- C₂Na₂O₆Pb (space group R-3): r²SCAN atomic volume 13 A^3/atom
- Cu₂GdO₂S₂Y (space group P4mm): r²SCAN atomic volume 15 A^3/atom
- ClPo (space group C2/m): r²SCAN+rVV10 atomic volume 31 A^3/atom
- Cl₆LiRb₂Ti (space group C2/m): r²SCAN+U+rVV10 atomic volume 25 A^3/atom
- B₃Gd₂Na₃O₉ (space group Amm2): r²SCAN atomic volume 11 A^3/atom
- C₁₇H₁₈N₂O₃ (space group P-1): r²SCAN+rVV10 atomic volume 9 A^3/atom
- As₃PPd₄Sr₂ (space group P-4m2): r²SCAN atomic volume 20 A^3/atom
- Fe₃MoPt₄ (space group Pmma): r²SCAN atomic volume 14 A^3/atom